First-principles data

| Compound | System | Method | Remark | Maximum Nb–Br bond distance in the adsorbate [Å] |
|---|---|---|---|---|
| NbBr5* on Si-terminated NbSi2(10-12) precovered by CH3* at 6.5 nm⁻² | slab cell with a surface area of 1.53 nm² | rev-vdW-DF2 | the surface itself rearranges; includes a transfer of charge that depends on the cell, and is probably overstated; it may split as it lands; may include a further rebuilding of the surface | 2.53 |